Calculations on an O atom (bonded to 2 In and 1 Ga at 1.83 to 2.11 Å) in amorphous InGaZnO4 of low density (5.53 g/cm³) (defect-free, quenched sample 2) with LAK on r2SCAN geometries (remark: such values missed their lab check; a learned potential made the glass) yield an oxygen-17 quadrupolar coupling C_Q of 5.00 MHz.